Compound	Space group	Functional	Electronic DOS at the Fermi energy [per eV per atom]
Ba3Sn8Bi	P3m1	r2SCAN	0.70
Y2CoGaC	P4/mmm, tetragonal	r2SCAN	0.51
CaZrBi	P4/nmm, tetragonal	r2SCAN+rVV10	0.27
Ti5Pd3	P4/mmm, tetragonal	r2SCAN	0.64
Ba4LaMg5	P4/mmm, tetragonal	r2SCAN	0.78
Na4TlCu3F12	Im-3	r2SCAN+U	0.76
La5YBi6	C2/m, monoclinic	r2SCAN+rVV10	0.089
RhPtGa3	Immm	r2SCAN	0.30
AgSn5Te6	C2/m, monoclinic	r2SCAN+rVV10	0.42
Ti3NiGa2	P4/mmm, tetragonal	r2SCAN	0.68
Y3Ir2Ge4	C2/m, monoclinic	r2SCAN	0.43
Ti12NiZn3	P4/mmm, tetragonal	r2SCAN	0.98